Calculated properties

Crystal	Symmetry	Case	Method	Remark	Result
V₂TaSn	Cmcm, orthorhombic	-2.25% isotropic strain within the (001) plane	DFT-PBEsol	without LO-TO splitting	top optical phonon 317 cm⁻¹
MgSc2Te4	R-3m	-	rVV10	-	volume 29.7 Å³ per atom
Sr₂PbS₃	P3̄m1, trigonal	-	DFT (LDA)	-	mean electron mass 0.29 electron masses
NaLuO2	P63/mmc	-	DFT-r2SCAN	without LO-TO splitting	top optical phonon 519 cm⁻¹
SrCO₃	R3m, rhombohedral	-	SCAN	-	calculated smallest direct gap 5.305 eV
SrTaO₃	P4/mbm, tetragonal	-	DFT-HSE06	-	elastic constant C33 425.8 GPa; elastic constant C44 61.35 GPa; Poisson's ratio (Hill average) 0.298; longitudinal speed of sound in a polycrystal 6.179 km/s; transverse speed of sound in a polycrystal 3.314 km/s; elastic Debye temperature 468.5 K
CaPtAl	P6̄2m, hexagonal	-	vdW-DF3-opt1	-	energy of formation -0.96 eV per atom
CaZnSi	Imma, orthorhombic	-	optB88-vdW	-	density of states within about 0.2 eV of the Fermi level 0.329 states/eV per atom
SrIrGe₃	I4mm, tetragonal	-	N12	-	volume 19.6 Å³ per atom
CsAuTe₃	C2/c, monoclinic	-	DFT-r2SCAN	-	density 5.947 g/cm³; mean distance to the nearest neighbour 2.859 Å; lattice constant a 7.293 Å; lattice constant b 13.36 Å; lattice constant c 8.375 Å; β of the conventional cell 102.8 °
MgCuZnCdSe₄	I4̄, tetragonal	P = 2 GPa	DFT-r2SCAN	-	density of states within about 0.2 eV of the Fermi level 0.656 states/eV per atom
Ag₄Pd₂GaAl	P6̄m2, hexagonal	-	optB86b-vdW	-	volume 17.2 Å³ per atom